Simulation summary

crystal & case & functional & remark & ²⁹Si principal hyperfine coupling constant (smallest in magnitude) [MHz] & median-magnitude eigenvalue of A(²⁹Si) [MHz] & ²⁹Si A-tensor eigenvalue of greatest magnitude [MHz] \\
\hline
4H-SiC & defect pair of Si-site B and Si-site Mg, 4H polytype, charge -2, spin 1/2, on the quasi-cubic site of Si and the quasi-cubic site of Si, about C1 symmetry, nucleus: Si with 4 C at 1.87 to 1.90 Å, 4.36 Å from the atom with the most spin & HSE06 & the isotropic part lacks core polarization & -9.25 & -9.69 & -17.1 \\